* WVO4 [#31]: LDA (remark: doubtful: it includes the strain energy of another functional's geometry) ΔEf -2.38 eV/atom
* PuCo2Si2 [Fmmm], +2.25% uniaxial strain along [100]: MS-PBEl (remark: doubtful) mean density of states in a window of roughly ±0.4 eV centred on EF 1.485 states/eV per atom, spin polarization near the Fermi level 69.78 %, maximum local spin moment 4.881 μB
* Nb3B4 [#71], sheared by +1.5% between the [010] and [100] axes: r2SCAN-L mean density of states in a window of roughly ±0.2 eV centred on EF 0.301 states/eV per atom, elastic strain energy 1.786 meV/atom, shearing stress (τ) 3.640 GPa
* InGaAlSb3 [P3m1]: PBEsol ΔEf -0.08 eV/atom